DFT results

MnZn (P4/nmm, tetragonal) / r2SCAN / principal component of the electric field gradient at the manganese site: -0.78 ×10²¹ V/m² / electric field gradient asymmetry η at the manganese nucleus: 0.00 / Mn quadrupolar coupling constant CQ (absolute value): 6.20 MHz / frequency of the uppermost Mn NQR line: 1.86 MHz / principal component of the electric field gradient at the zinc site: -0.06 ×10²¹ V/m² / electric field gradient asymmetry η at the zinc nucleus: 0.00
SrScSb (P4/nmm) / r²SCAN+rVV10 / Im ε_inter at ħω = 3 eV: 8.6 / Im ε_inter at ħω = 5 eV: 7.5
CeFe2Br8 (C2/m, monoclinic) / r²SCAN+U+rVV10 / n(Ce 5d) per atom summed over filled states: 2.0 / n(Ce 4f) per atom summed over filled states: 1.0 / Ce 4f-band center vs. VBM (occupied states): -0.99 eV / n(Fe 3d) per atom summed over filled states: 6.2 / Fe 3d-band center vs. VBM (occupied states): -3.91 eV / n(Br 4p) per atom summed over filled states: 5.4
In4GeS4 (Pa-3, cubic) / r2SCAN / compression modulus: 33 GPa
MgPt (P4/mmm, tetragonal) / r2SCAN / n(Pt 5d) per atom summed over filled states: 9.4 / occupied Pt 5d band center relative to the Fermi level: -3.32 eV
Y2GeCl2 (P-3m1, trigonal) / r²SCAN + SOC / spin splitting of the valence band: 0.00 meV / valence-band linear Rashba/Dresselhaus spin-splitting coefficient: 0.00 eV Å / magnitude of the conduction-band spin splitting: 0.00 meV / CB spin-splitting coefficient α: 0.00 eV Å
VMn5Si2 (R-3m) / r2SCAN / volume: 11.2 Å^3/atom
ScZrSeS (R3m) / r2SCAN / n(S 3p) per atom summed over filled states: 4.6 / occupied S 3p band center relative to the Fermi level: -6.18 eV